Compound  Space group  Case  Functional  Remark  Result
MgZn3O4  P3m1  +0.5% biaxial strain in the (0001) plane  PET-OMat-S (machine-learned potential)  -  energy relative to the unstrained structure 0.375 meV atom⁻¹; average in-plane normal stress (+ tensile, − compressive) 1.012 GPa
intermetallic Fe₃Ni₂  C2/m, monoclinic  under biaxial strain of -2.4% in the (100) plane  EAM (force field)  doubtful: this method may have relaxed the cell to another structure than the given one  energy relative to the unstrained structure 11.46 meV atom⁻¹; average in-plane normal stress (+ tensile, − compressive) -7.038 GPa
Rh2Cu  I4/mcm  +1% biaxial strain in the (100) plane  MACE-MPA-0 (machine-learned potential)  -  energy relative to the unstrained structure 0.125 meV atom⁻¹; average in-plane normal stress (+ tensile, − compressive) 0.034 GPa
InGaAlN3  P3m1  +2.4% uniaxial strain along [0001]  GGA-PBEsol  -  energy relative to the unstrained structure 6.316 meV atom⁻¹; tension-positive uniaxial stress 7.021 GPa
GeIn₂Te₄  -  two-dimensional crystal, isotropic in-plane strain of +1.5%  PET-MAD-S 1.6 (machine-learned potential)  -  energy relative to the unstrained structure 3.696 meV atom⁻¹; avg. in-plane σ_2D (tension > 0) 1.716 N/m
wüstite (FeO)  -  shear strain of +1.12% between the [110] and [001] directions  PET-OMat-S (machine-learned potential)  -  energy relative to the unstrained structure 0.175 meV atom⁻¹; σ_shear 0.508 GPa
Ti2NbN3  I4/mmm  -1.2% biaxial strain in the (001) plane  PET-MAD-S 1.6 (machine-learned potential)  -  energy relative to the unstrained structure 5.937 meV atom⁻¹; average in-plane normal stress (+ tensile, − compressive) -8.204 GPa
ordered W₀.₅Mo₀.₅  C2/m, monoclinic  +1% uniaxial deformation along [010]  EAM (force field)  -  energy relative to the unstrained structure 1.760 meV atom⁻¹; tension-positive uniaxial stress 3.571 GPa
manganese rhodium oxide (MnRh₂O₄)  Fd3̄m, cubic  under biaxial strain of -2.4% in the (001) plane  CHGNet 0.3.0 (machine-learned potential)  -  energy relative to the unstrained structure 2.750 meV atom⁻¹; average in-plane normal stress (+ tensile, − compressive) -1.823 GPa
zinc-blende AlP  -  -1.5% uniaxial deformation along [001]  GGA-PBEsol  -  energy relative to the unstrained structure 1.180 meV atom⁻¹; tension-positive uniaxial stress -1.203 GPa
CoNiSi2As2  R3m  +2.4% shear strain between [1-100] and [11-20]  PET-OMat-S (machine-learned potential)  -  energy relative to the unstrained structure 0.341 meV atom⁻¹; σ_shear 0.323 GPa
SnMoS2Se2  P-6m2  +3% biaxial strain in the (0001) plane, other dimensions held  rev-vdW-DF2  -  energy relative to the unstrained structure 22.37 meV atom⁻¹; average in-plane normal stress (+ tensile, − compressive) 5.383 GPa